Crystal; Symmetry; System; Method; Remark; Result
AlGaN2; #156; under biaxial strain of -1% in the (0001) plane; PBEsol+D3(BJ); doubtful: it includes the strain energy of another functional's geometry; strain energy 10.51 meV/atom
ZnMg2O3; #12; under biaxial strain of -1% in the (001) plane; rigid-ion Morse (force field); -; "strain energy 2.078 meV/atom; mean in-plane stress (negative in compression) -3.634 GPa"
TiZrPb2O6; #99; under biaxial strain of -1.5% in the (001) plane; DFT (PBE); -; "strain energy 1.962 meV/atom; mean in-plane stress (negative in compression) -1.346 GPa"
ZnS; P3m1; +0.8% uniaxial strain along [1-100]; PET-OMat-S (machine-learned potential); -; "strain energy 0.404 meV/atom; longitudinal stress in uniaxial tension (+) or compression (−) 0.777 GPa"
ZnMg7O8; #10; sheared by +2.4% between the [100] and [010] axes; PET-OMat-S (machine-learned potential); -; "strain energy 1.974 meV/atom; shear component of the stress tensor 2.734 GPa"
NbO; #221; under biaxial strain of -1% in the (001) plane; MACE-MPA-0 (machine-learned potential); -; "strain energy 4.211 meV/atom; mean in-plane stress (negative in compression) -5.442 GPa"
In2SeS; R3m; -0.75% uniaxial strain along [0001]; PET-OMat-S+D3(BJ) (machine-learned potential); -; "strain energy 0.121 meV/atom; longitudinal stress in uniaxial tension (+) or compression (−) -0.167 GPa"
BaSrTi2O6; P4/mmm; -1.2% biaxial strain in the (100) plane; DFT (PBEsol); -; "strain energy 4.460 meV/atom; mean in-plane stress (negative in compression) -4.706 GPa"
Ga2AlN3; P3m1; +0.5% biaxial strain in the (0001) plane; PET-OMat-S+D3(BJ) (machine-learned potential); -; "strain energy 0.788 meV/atom; mean in-plane stress (negative in compression) 2.151 GPa"
L10 FeNi; -; under biaxial strain of +3% in the (110) plane; DFT (PBEsol); doubtful; strain energy 12.05 meV/atom
BiSb3Te6; Cm; +3% biaxial strain in the (100) plane, other dimensions held; PBE+D3(BJ); -; "strain energy 12.92 meV/atom; mean in-plane stress (negative in compression) 1.975 GPa"
Al2Ga3Sb5; #160; under biaxial strain of +4.5% in the (0001) plane; DFT (PBE); -; "strain energy 35.67 meV/atom; mean in-plane stress (negative in compression) 3.897 GPa"